Relaxed structures from a DFT study of an adlayer of Cp on Al-terminated D023-ZrAl3(110)

They can include metastable forms and reference structures, such as a clean host or a free molecule. Learned potentials proposed many of the starting structures, and made any amorphous part.

A slab (Al110C55H55Zr30), relaxed in rev-vdW-DF2 with the first 80 atoms held:
250
Lattice="16.5987 0 0 -7.5872 14.7631 0 0 0 27.5" pbc="T T F"
Al 8.299 0 6
Al 15.389 0.738 6
Al 5.881 1.476 6
Al 12.971 2.215 6
Al 3.462 2.953 6
Al 10.552 3.691 6
Al 1.044 4.429 6
Al 8.134 5.167 6
Al -1.375 5.905 6
Al 5.715 6.643 6
Al -3.794 7.382 6
Al 3.296 8.12 6
Al 10.386 8.858 6
Al 0.878 9.596 6
Al 7.968 10.334 6
Al -1.541 11.072 6
Al 5.549 11.81 6
Al -3.959 12.549 6
Al 3.131 13.287 6
Al -6.378 14.025 6
Al 3.546 0.37 7.417
Zr 10.692 1.2 7.417
Zr 1.07 1.753 7.417
Al 8.216 2.583 7.417
Al -1.292 3.323 7.417
Zr 5.854 4.153 7.417
Zr 12.831 4.705 7.417
Al 3.379 5.535 7.417
Al 10.47 6.275 7.417
Zr 1.017 7.105 7.417
Zr 7.994 7.658 7.417
Al -1.458 8.488 7.417
Al 5.633 9.228 7.417
Zr -3.82 10.058 7.417
Zr 3.157 10.611 7.417
Al 10.303 11.441 7.417
Al 0.796 12.181 7.417
Zr 7.942 13.011 7.417
Zr -1.68 13.563 7.417
Al 5.466 14.393 7.417
Al 8.299 0 8.834
Al 15.389 0.738 8.834
Al 5.881 1.476 8.834
Al 12.971 2.215 8.834
Al 3.462 2.953 8.834
Al 10.552 3.691 8.834
Al 1.044 4.429 8.834
Al 8.134 5.167 8.834
Al -1.375 5.905 8.834
Al 5.715 6.643 8.834
Al -3.794 7.382 8.834
Al 3.296 8.12 8.834
Al 10.386 8.858 8.834
Al 0.878 9.596 8.834
Al 7.968 10.334 8.834
Al -1.541 11.072 8.834
Al 5.549 11.81 8.834
Al -3.959 12.549 8.834
Al 3.131 13.287 8.834
Al -6.378 14.025 8.834
Zr 3.488 0.276 10.25
Al 10.634 1.106 10.25
Al 1.127 1.846 10.25
Zr 8.273 2.676 10.25
Zr -1.349 3.229 10.25
Al 5.797 4.059 10.25
Al 12.889 4.799 10.25
Zr 3.436 5.629 10.25
Zr 10.413 6.182 10.25
Al 0.96 7.012 10.25
Al 8.051 7.752 10.25
Zr -1.401 8.582 10.25
Zr 5.576 9.134 10.25
Al -3.877 9.964 10.25
Al 3.214 10.704 10.25
Zr 10.36 11.534 10.25
Zr 0.738 12.087 10.25
Al 7.885 12.917 10.25
Al -1.623 13.657 10.25
Zr 5.523 14.487 10.25
Al 1.048 4.423 11.54
Al 8.306 -0.001 11.589
Al 5.882 1.48 11.596
Al 3.456 2.975 11.582
Al -1.366 5.891 11.59
Al -3.787 7.397 11.593
Al 10.391 8.874 11.593
Al 7.977 10.347 11.603
Al 5.56 11.829 11.612
Al 3.126 13.305 11.588
Al 15.376 0.77 11.73
Al 12.959 2.198 11.7
Al 10.53 3.678 11.689
Al 8.154 5.181 11.689
Al 5.72 6.661 11.687
Al 3.303 8.105 11.7
Al 0.87 9.576 11.704
Al -1.51 11.062 11.724
Al -3.964 12.557 11.683
Al -6.366 14.032 11.703
Zr 5.869 4.143 12.95
Zr 12.798 4.701 12.993
Zr -3.799 10.073 13.017
Zr 3.165 10.626 13.032
Zr 7.939 13.046 13.028
Zr -1.676 13.567 12.986
Zr 10.668 1.19 13.087
Zr 1.088 1.752 13.108
Zr 1.022 7.062 13.108
Zr 7.999 7.676 13.075
Al -1.338 3.258 13.337
Al 3.47 5.592 13.312
Al 10.346 11.505 13.306
Al 3.524 0.289 13.368
Al 8.252 2.672 13.353
Al 10.446 6.283 13.377
Al -1.384 8.63 13.405
Al 5.655 9.24 13.362
Al 0.726 12.128 13.4
Al 5.509 14.505 13.389
Al 3.609 2.964 14.245
Al 1.045 4.421 14.185
Al 8.269 0.014 14.335
Al 5.938 1.501 14.329
Al -1.447 5.936 14.33
Al -3.754 7.434 14.312
Al 10.5 8.921 14.3
Al 7.968 10.486 14.321
Al 3.108 13.244 14.337
Al 5.528 11.859 14.39
Al 10.548 3.838 14.526
Al 3.39 8.209 14.525
Al -3.923 12.572 14.529
Al 12.989 2.361 14.574
Al 8.104 5.19 14.555
Al 5.734 6.644 14.56
Al 1.007 9.649 14.556
Al -6.441 13.964 14.611
Al 15.292 0.738 14.743
Al -1.586 11.221 14.794
H 1.002 6.526 15.234
H 1.181 1.756 15.386
H 8.154 7.722 15.54
C 1.507 7.448 15.677
H 10.594 0.883 15.816
C 1.684 2.682 15.774
C 8.658 8.613 15.959
H 12.276 5.862 16.117
H 5.276 0.252 16.213
C 11.019 1.802 16.234
H -2.081 4.6 16.218
C 0.986 3.807 16.348
H -0.097 3.918 16.311
H -0.415 8.335 16.275
C 6.211 0.787 16.422
H 3.594 1.735 16.411
C 2.983 2.635 16.395
C -2.094 5.684 16.404
H 3.371 6.454 16.41
C 0.668 8.416 16.371
C 7.965 9.776 16.441
H -0.101 13.706 16.372
H 7.244 3.972 16.55
H 4.963 5.222 16.462
C 13.184 6.338 16.494
C 2.7 7.305 16.489
H 10.619 7.741 16.549
C 9.968 8.616 16.526
H 6.875 9.819 16.478
H -4.868 11.533 16.464
C -4.796 12.62 16.537
H 5.025 14.166 16.519
C 7.458 0.021 16.564
H 0.069 0.794 16.585
H 9.18 3.008 16.559
C 10.268 2.976 16.563
C 5.899 5.762 16.635
H -0.776 10.008 16.564
C 5.222 11.948 16.641
C 4.539 13.201 16.565
C 12.341 1.975 16.743
C 7.175 5.052 16.703
C 3.15 12.951 16.674
C -6.005 13.435 16.742
H 9.61 12.97 16.825
H 2.389 13.709 16.836
C 15.606 0.815 16.86
H 13.089 1.195 16.872
C -1.423 10.839 16.869
C 4.227 10.944 16.893
C 2.98 11.548 16.9
H 6.276 11.857 16.896
H 7.549 13.372 16.885
H -3.383 9.732 16.995
H 4.423 9.881 17.014
H 2.027 11.047 17.033
H -2.697 12.965 17.238
C -3.734 13.287 17.208
C 3.043 3.691 17.349
C 11.135 3.838 17.304
C 1.845 4.393 17.321
C 8.851 10.442 17.35
C 6.289 1.857 17.357
C 12.383 3.233 17.41
C 10.056 9.753 17.391
C 7.49 14.325 17.406
H 5.529 2.621 17.505
C -1.318 6.253 17.473
C 6.032 6.912 17.471
C -2.661 10.368 17.502
C 8.213 0.659 17.573
C 8.009 5.796 17.573
C -3.363 7.247 17.556
H 5.262 7.664 17.632
C 2.548 8.124 17.648
C 1.326 8.777 17.589
C -5.612 14.515 17.586
H 10.874 4.807 17.721
H -0.288 5.998 17.706
H 9.028 5.535 17.847
H 0.217 12.111 17.818
C -4.236 14.444 17.819
C 15.32 1.816 17.895
H -0.952 2.852 17.877
H 13.248 3.642 17.923
H 12.416 7.877 17.899
H 8.612 11.336 17.924
C -0.768 11.654 17.904
H 9.181 0.344 17.959
H 1.313 0.505 18.009
C 7.515 1.795 18.027
H 3.877 3.9 18.017
H 1.605 5.244 17.954
C 7.322 6.94 18.013
H 10.923 10.027 17.99
C -2.068 7.219 18.132
H 0.921 9.456 18.339
H 3.939 0.392 18.396
H 3.265 8.205 18.464
H 7.739 7.737 18.628
C 6.881 14.577 18.611
H 7.878 2.512 18.763
C -2.741 10.878 18.772
C 14.644 1.209 18.925
H -1.72 7.87 18.932
C -1.562 11.671 19.025
H 6.343 13.853 19.223
H -3.563 10.74 19.476
H 14.283 1.698 19.83
H -1.346 12.199 19.953

A slab (Al110C60H60Zr30), relaxed in rev-vdW-DF2 with the first 80 atoms held:
260
Lattice="16.5987 0 0 -7.5872 14.7631 0 0 0 27.5" pbc="T T F"
Al 8.299 0 6
Al 15.389 0.738 6
Al 5.881 1.476 6
Al 12.971 2.215 6
Al 3.462 2.953 6
Al 10.552 3.691 6
Al 1.044 4.429 6
Al 8.134 5.167 6
Al -1.375 5.905 6
Al 5.715 6.643 6
Al -3.794 7.382 6
Al 3.296 8.12 6
Al 10.386 8.858 6
Al 0.878 9.596 6
Al 7.968 10.334 6
Al -1.541 11.072 6
Al 5.549 11.81 6
Al -3.959 12.549 6
Al 3.131 13.287 6
Al -6.378 14.025 6
Al 3.546 0.37 7.417
Zr 10.692 1.2 7.417
Zr 1.07 1.753 7.417
Al 8.216 2.583 7.417
Al -1.292 3.323 7.417
Zr 5.854 4.153 7.417
Zr 12.831 4.705 7.417
Al 3.379 5.535 7.417
Al 10.47 6.275 7.417
Zr 1.017 7.105 7.417
Zr 7.994 7.658 7.417
Al -1.458 8.488 7.417
Al 5.633 9.228 7.417
Zr -3.82 10.058 7.417
Zr 3.157 10.611 7.417
Al 10.303 11.441 7.417
Al 0.796 12.181 7.417
Zr 7.942 13.011 7.417
Zr -1.68 13.563 7.417
Al 5.466 14.393 7.417
Al 8.299 0 8.834
Al 15.389 0.738 8.834
Al 5.881 1.476 8.834
Al 12.971 2.215 8.834
Al 3.462 2.953 8.834
Al 10.552 3.691 8.834
Al 1.044 4.429 8.834
Al 8.134 5.167 8.834
Al -1.375 5.905 8.834
Al 5.715 6.643 8.834
Al -3.794 7.382 8.834
Al 3.296 8.12 8.834
Al 10.386 8.858 8.834
Al 0.878 9.596 8.834
Al 7.968 10.334 8.834
Al -1.541 11.072 8.834
Al 5.549 11.81 8.834
Al -3.959 12.549 8.834
Al 3.131 13.287 8.834
Al -6.378 14.025 8.834
Zr 3.488 0.276 10.25
Al 10.634 1.106 10.25
Al 1.127 1.846 10.25
Zr 8.273 2.676 10.25
Zr -1.349 3.229 10.25
Al 5.797 4.059 10.25
Al 12.889 4.799 10.25
Zr 3.436 5.629 10.25
Zr 10.413 6.182 10.25
Al 0.96 7.012 10.25
Al 8.051 7.752 10.25
Zr -1.401 8.582 10.25
Zr 5.576 9.134 10.25
Al -3.877 9.964 10.25
Al 3.214 10.704 10.25
Zr 10.36 11.534 10.25
Zr 0.738 12.087 10.25
Al 7.885 12.917 10.25
Al -1.623 13.657 10.25
Zr 5.523 14.487 10.25
Al 1.04 4.442 11.544
Al -3.795 7.383 11.534
Al 7.975 10.327 11.542
Al 3.445 2.965 11.591
Al 5.559 11.805 11.575
Al 3.121 13.298 11.567
Al 0.716 14.749 11.582
Al 15.377 0.752 11.701
Al 5.885 1.46 11.656
Al 12.969 2.209 11.717
Al 8.151 5.176 11.698
Al -1.377 5.901 11.668
Al 5.729 6.656 11.676
Al 3.283 8.083 11.664
Al 10.389 8.858 11.662
Al 0.861 9.577 11.684
Al -1.523 11.062 11.7
Al -3.98 12.559 11.698
Al -6.367 14.028 11.71
Al 10.516 3.692 11.76
Zr 5.862 4.122 13.009
Zr -3.798 10.069 13.012
Zr 3.168 10.586 12.976
Zr -1.694 13.547 13.007
Zr 10.671 1.176 13.117
Zr 1.055 1.798 13.095
Zr 12.8 4.721 13.056
Zr 1.001 7.1 13.109
Zr 8.014 7.675 13.108
Zr 7.929 12.997 13.053
Al 3.364 5.515 13.246
Al 5.644 9.202 13.245
Al -1.37 3.307 13.281
Al 10.371 11.527 13.318
Al 0.756 12.132 13.32
Al 5.517 14.467 13.326
Al 3.512 0.294 13.378
Al 8.232 2.579 13.371
Al -1.389 8.599 13.4
Al 10.39 6.16 13.454
Al 0.967 4.483 14.202
Al 12.786 7.413 14.151
Al 8.027 10.334 14.212
Al 3.18 13.152 14.199
Al 3.588 2.94 14.276
Al 5.499 11.717 14.277
Al 0.612 14.66 14.267
Al 5.618 6.514 14.428
Al 3.399 8.184 14.412
Al 15.373 0.703 14.53
Al 5.928 1.411 14.532
Al 8 5.06 14.542
Al 10.53 8.949 14.55
Al 1.031 9.732 14.541
Al 12.987 2.263 14.579
Al -1.464 5.955 14.579
Al -3.95 12.526 14.587
Al -6.369 14.043 14.592
Al -1.48 11.063 14.654
Al 10.63 3.695 14.948
H 10.591 1.266 15.269
H 7.956 8.131 15.275
H 0.741 2.031 15.394
C 10.125 0.252 15.548
H 0.826 6.806 15.484
H 7.673 12.998 15.587
C 7.428 7.229 15.707
C 1.388 2.854 15.787
C 1.479 7.606 15.892
C 7.275 12.048 15.986
H -1.541 3.121 16.144
C 3.394 14.008 16.146
H 4.473 14.124 16.062
C 2.743 2.593 16.234
C 8.883 0.214 16.298
H 3.057 1.548 16.288
H 3.315 6.414 16.321
H 11.557 6.664 16.277
H 5.54 8.274 16.268
H 8.208 1.071 16.378
C 14.631 2.168 16.437
H 9.212 6.093 16.405
C 8.133 6.196 16.44
H -2.145 7.324 16.446
C 2.798 7.37 16.401
C 6.15 7.379 16.373
C 8.062 10.928 16.407
H 9.149 10.911 16.366
H 4.687 1.436 16.477
C 0.924 3.997 16.506
H -0.091 4.388 16.548
C 0.989 8.817 16.505
H -5.189 11.468 16.527
C 5.959 11.873 16.52
H -1.968 12.18 16.506
C 5.773 1.443 16.627
H 13.065 4.992 16.564
H 9.404 8.232 16.592
H -0.075 9.048 16.616
H 5.228 12.665 16.628
C 15.367 0.975 16.75
H 6.184 3.667 16.748
C -1.706 6.34 16.7
C 10.433 8.614 16.654
C -1.505 11.2 16.724
C -5.036 12.527 16.748
H 9.443 13.168 16.745
C -6.122 13.537 16.683
H -0.151 0.956 16.826
H 8.994 3.522 16.809
H -3.315 9.829 16.807
C 13.302 1.996 16.91
C 11.448 7.566 16.88
H 12.581 2.8 17.044
C 10.073 3.527 17.06
C -2.643 5.283 17.12
C 6.293 2.689 17.211
C 3.055 3.569 17.235
C 2.696 13.413 17.236
C 3.102 8.423 17.313
C 7.246 10.13 17.265
C -2.387 10.161 17.267
C 5.977 10.693 17.318
C 1.445 13.997 17.322
C 1.97 4.42 17.375
C 2.022 9.298 17.364
C 14.494 0.133 17.508
C 7.311 5.772 17.517
C 6.106 6.466 17.466
H -1.715 14.113 17.495
C 6.128 0.402 17.599
C 13.251 0.742 17.59
H 0.416 11.997 17.583
C -5.728 14.562 17.623
H 10.192 1.325 17.679
H 10.4 5.722 17.684
C -0.418 11.32 17.695
C -4.1 12.982 17.691
H 3.995 3.613 17.784
C -0.738 6.417 17.804
H 7.577 9.237 17.792
C 10.59 9.496 17.825
H 1.291 0.69 17.884
C 10.406 2.357 17.912
C 10.491 4.67 17.912
H 0.049 7.156 17.903
H 4.02 8.511 17.887
H 5.131 10.326 17.893
H 3.09 12.636 17.892
C 12.137 7.831 18.04
H 1.963 10.201 17.962
H -3.23 12.425 18.029
H 7.186 13.946 17.959
H 12.384 0.364 18.124
H 1.889 5.262 18.058
H 9.958 10.344 18.075
H 0.702 13.804 18.083
H 5.273 6.346 18.159
C -4.505 14.241 18.187
C -2.209 4.738 18.304
H 7.598 5.031 18.258
C 6.923 2.392 18.395
H -3.658 7.22 18.447
C -1.833 9.686 18.433
C 6.79 0.979 18.649
C 11.591 9.017 18.631
C -1.043 5.459 18.738
C -0.631 10.426 18.712
H 13.926 3.909 18.835
H 3.639 0.084 18.9
H 7.459 3.082 19.047
H -2.214 8.873 19.046
C 10.969 2.776 19.083
C 11.039 4.215 19.076
H 7.183 0.468 19.528
H -4.676 9.469 19.565
H 0.017 10.259 19.573
H -0.495 5.269 19.661
H 11.308 2.128 19.892
H 11.454 4.841 19.865

A slab (Al110C60H60Zr30), relaxed in rev-vdW-DF2 with the first 80 atoms held:
260
Lattice="16.5987 0 0 -7.5872 14.7631 0 0 0 27.5" pbc="T T F"
Al 8.299 0 6
Al 15.389 0.738 6
Al 5.881 1.476 6
Al 12.971 2.215 6
Al 3.462 2.953 6
Al 10.552 3.691 6
Al 1.044 4.429 6
Al 8.134 5.167 6
Al -1.375 5.905 6
Al 5.715 6.643 6
Al -3.794 7.382 6
Al 3.296 8.12 6
Al 10.386 8.858 6
Al 0.878 9.596 6
Al 7.968 10.334 6
Al -1.541 11.072 6
Al 5.549 11.81 6
Al -3.959 12.549 6
Al 3.131 13.287 6
Al -6.378 14.025 6
Al 3.546 0.37 7.417
Zr 10.692 1.2 7.417
Zr 1.07 1.753 7.417
Al 8.216 2.583 7.417
Al -1.292 3.323 7.417
Zr 5.854 4.153 7.417
Zr 12.831 4.705 7.417
Al 3.379 5.535 7.417
Al 10.47 6.275 7.417
Zr 1.017 7.105 7.417
Zr 7.994 7.658 7.417
Al -1.458 8.488 7.417
Al 5.633 9.228 7.417
Zr -3.82 10.058 7.417
Zr 3.157 10.611 7.417
Al 10.303 11.441 7.417
Al 0.796 12.181 7.417
Zr 7.942 13.011 7.417
Zr -1.68 13.563 7.417
Al 5.466 14.393 7.417
Al 8.299 0 8.834
Al 15.389 0.738 8.834
Al 5.881 1.476 8.834
Al 12.971 2.215 8.834
Al 3.462 2.953 8.834
Al 10.552 3.691 8.834
Al 1.044 4.429 8.834
Al 8.134 5.167 8.834
Al -1.375 5.905 8.834
Al 5.715 6.643 8.834
Al -3.794 7.382 8.834
Al 3.296 8.12 8.834
Al 10.386 8.858 8.834
Al 0.878 9.596 8.834
Al 7.968 10.334 8.834
Al -1.541 11.072 8.834
Al 5.549 11.81 8.834
Al -3.959 12.549 8.834
Al 3.131 13.287 8.834
Al -6.378 14.025 8.834
Zr 3.488 0.276 10.25
Al 10.634 1.106 10.25
Al 1.127 1.846 10.25
Zr 8.273 2.676 10.25
Zr -1.349 3.229 10.25
Al 5.797 4.059 10.25
Al 12.889 4.799 10.25
Zr 3.436 5.629 10.25
Zr 10.413 6.182 10.25
Al 0.96 7.012 10.25
Al 8.051 7.752 10.25
Zr -1.401 8.582 10.25
Zr 5.576 9.134 10.25
Al -3.877 9.964 10.25
Al 3.214 10.704 10.25
Zr 10.36 11.534 10.25
Zr 0.738 12.087 10.25
Al 7.885 12.917 10.25
Al -1.623 13.657 10.25
Zr 5.523 14.487 10.25
Al 1.053 4.439 11.549
Al -3.781 7.384 11.54
Al 3.459 2.977 11.603
Al 7.966 10.331 11.599
Al 5.562 11.808 11.588
Al 3.123 13.287 11.552
Al 0.717 14.754 11.574
Al 15.376 0.764 11.729
Al 5.873 1.469 11.665
Al 12.974 2.221 11.708
Al 10.539 3.699 11.739
Al 8.15 5.164 11.69
Al -1.361 5.896 11.659
Al 5.714 6.647 11.688
Al 3.289 8.1 11.675
Al 10.406 8.836 11.659
Al 0.866 9.583 11.678
Al -1.526 11.065 11.716
Al -3.974 12.559 11.706
Al -6.368 14.035 11.704
Zr 5.887 4.143 12.996
Zr 12.829 4.736 13.032
Zr 8.006 7.658 12.991
Zr -3.812 10.077 13.029
Zr 3.175 10.603 12.958
Zr 7.93 12.99 13.015
Zr -1.686 13.557 13.018
Zr 10.704 1.184 13.054
Zr 1.075 1.797 13.101
Zr 1.018 7.119 13.113
Al -1.372 3.261 13.322
Al 5.669 9.218 13.255
Al 0.751 12.155 13.291
Al 3.523 0.315 13.372
Al 3.473 5.631 13.355
Al 10.398 6.171 13.383
Al -1.393 8.629 13.397
Al 10.335 11.482 13.36
Al 5.522 14.463 13.36
Al 8.32 2.729 13.509
Al 0.991 4.504 14.187
Al 12.76 7.414 14.178
Al 3.173 13.234 14.246
Al 3.621 3.004 14.294
Al 5.568 11.784 14.35
Al 0.749 14.752 14.282
Al 7.968 10.34 14.387
Al 5.995 1.435 14.505
Al -1.423 5.998 14.545
Al 3.424 8.275 14.492
Al 10.416 8.883 14.499
Al 1.014 9.766 14.5
Al -6.412 14.011 14.542
Al 12.967 2.208 14.58
Al 8.025 5.326 14.636
Al 5.755 6.727 14.608
Al -3.959 12.527 14.614
Al 15.379 0.583 14.653
Al -1.503 11.118 14.74
Al 10.687 3.66 14.807
H 0.988 1.924 15.392
H 0.916 6.855 15.633
C 1.481 2.863 15.762
C 1.446 7.738 16.026
H 5.617 9.188 15.985
H 4.564 0.798 16.144
C 2.818 2.818 16.318
H 11.425 6.342 16.254
H 9.271 7.844 16.349
C 6.125 10.087 16.318
H 0.309 12.886 16.342
H 13.94 3.161 16.41
C 0.806 3.97 16.387
H -0.27 4.156 16.374
H 13.189 4.977 16.412
H -2.139 7.345 16.387
H 2.713 11.815 16.444
C 2.527 12.884 16.391
C 1.231 13.451 16.386
C 8.949 0.095 16.477
C 10.336 0.396 16.53
C 5.563 1.058 16.538
H 3.32 1.864 16.465
H 9.773 5.032 16.472
C 10.272 8.276 16.516
C 0.807 8.939 16.494
H -0.276 9.076 16.544
H 9.455 13.134 16.516
C 3.47 13.958 16.506
H 10.749 1.39 16.61
H -0.505 1.926 16.59
C 13.887 2.078 16.592
H 4.893 5.47 16.564
H 3.376 6.814 16.627
C 2.774 7.717 16.565
H -3.215 9.465 16.649
C 7.5 10.177 16.644
C 5.515 11.338 16.59
H -5.147 11.458 16.647
H -2.368 11.985 16.633
C -6.115 13.513 16.588
H 4.549 13.87 16.603
H 8.143 0.781 16.708
C 15.172 1.342 16.668
H 8.319 2.742 16.705
H 7.171 4.264 16.674
C 5.817 6.045 16.704
C -1.668 6.388 16.674
H 4.445 11.472 16.697
C 10.167 4.056 16.815
C 7.102 5.343 16.81
C 11.321 7.283 16.786
H 8.127 9.303 16.782
C -5.028 12.534 16.805
C -1.699 11.137 16.858
C -2.557 5.276 17.023
H -1.552 13.672 16.974
H 5.423 3.23 17.17
C -2.425 9.92 17.245
C 7.709 11.472 17.23
C 6.517 12.171 17.188
C 9.144 3.119 17.304
C 2.917 3.881 17.268
C 1.724 4.579 17.291
C 2.935 8.901 17.349
C 1.754 9.63 17.305
C -1.542 14.693 17.332
C 5.675 2.211 17.44
C -5.816 14.627 17.446
H 1.182 0.773 17.536
H 6.356 13.182 17.537
C 13.078 1.583 17.643
C 5.905 7.147 17.616
C 10.412 9.249 17.602
C 7.892 6.056 17.74
H 8.644 11.831 17.653
C 15.046 0.454 17.781
C -0.77 6.501 17.822
H 5.113 7.852 17.83
H 9.789 10.122 17.761
H 1.558 10.563 17.821
C -4.178 13.086 17.782
H 12.094 1.957 17.906
H 3.768 4.072 17.915
H 1.492 5.43 17.92
C 12.019 7.66 17.913
H 3.825 9.207 17.894
C 11.049 4.256 17.982
H 11.863 4.966 18.038
H -0.042 7.289 17.978
C -0.821 11.418 18.006
H 8.888 5.785 18.085
H -0.194 12.296 18.135
C -4.633 14.377 18.13
H 8.237 14.545 18.139
C -2.155 4.732 18.225
C 7.17 7.177 18.194
H -3.32 12.593 18.233
C 13.776 0.59 18.343
H 12.854 7.117 18.351
C 11.457 8.879 18.413
C -1.959 9.49 18.463
C 6.427 0.369 18.571
C 6.217 1.798 18.629
C 9.437 2.748 18.587
H 14.011 3.863 18.717
C -1.065 5.512 18.729
H 3.461 0.298 18.811
H 7.542 7.933 18.885
C -0.98 10.429 18.939
C 10.606 3.476 19.015
H -2.263 8.592 18.994
H 13.388 0.026 19.192
H 8.89 2.019 19.182
H -4.781 9.432 19.278
H -0.759 14.516 19.376
H 6.471 2.442 19.47
H -0.556 5.339 19.677
H -0.454 10.358 19.892
H 11.057 3.42 20.006
